Simulation summary

We ran LDA on a bilayer of H-MoSTe (S-Mo-Te from the bottom) on H-MoSTe (Te-Mo-S from the bottom) sliding from AbA BcB to AbA CaC stacking (stacking notation starts at the bottom, capitals mark anions) (remark: not checked against measurements; rough, as the gap is nearly or fully closed) and found that its Δ(V_vac,top − V_vac,bottom) is 240.1 mV, its switchable out-of-plane polarization P_2D (half the absolute change in dipole per area) is 1.063 pC/m, its barrier to relative in-plane translation of the layers is 22.49 meV per unit cell, its interlayer slip barrier per unit interface area is 2.397 meV/Å^2 and its ideal interlayer shear strength is 643 MPa. We ran HSE06-D3(BJ) on r2SCAN+rVV10 geometries on a bilayer of MoSiGeN4 (N-Si-N-Mo-N-Ge-N from the bottom) on MoSiGeN4 (N-Ge-N-Mo-N-Si-N from the bottom) sliding from AbBcBbA BcCaCcB to AbBcBbA CaAbAaC stacking (stacking notation starts at the bottom, capitals mark anions) (remark: not checked against measurements) and found that its Δ(V_vac,top − V_vac,bottom) is -317.6 mV and its switchable out-of-plane polarization P_2D (half the absolute change in dipole per area) is 1.406 pC/m. We ran r2SCAN+rVV10 on antiparallel CdI₂-type ZnI₂ bilayer, sliding path from AbC AcB stacking to AbC BaC stacking (stacking notation starts at the bottom, capitals mark anions) (remark: not checked against measurements) and found that its Δ(V_vac,top − V_vac,bottom) is -7.6 mV, its switchable out-of-plane polarization P_2D (half the absolute change in dipole per area) is 0.033 pC/m, its binding energy per area between adjacent layers is 12.69 meV/Å^2, its 2D elastic tensor component C11 of one layer is 36.1 N/m and its 2D elastic tensor component C12 of one layer is 16.0 N/m. We ran HSE06-D3(BJ) on r2SCAN+rVV10 geometries on a bilayer of GaSe-type Ga2SSe (S-Ga-Ga-Se from the bottom) on ZrS2 sliding from AbC AccA to AbC BaaB stacking (stacking listed bottom to top, anions in uppercase, layers strained to a common in-plane lattice constant) (remark: not checked against measurements) and found that its Δ(V_vac,top − V_vac,bottom) is -25.0 mV and its switchable out-of-plane polarization P_2D (half the absolute change in dipole per area) is 0.111 pC/m.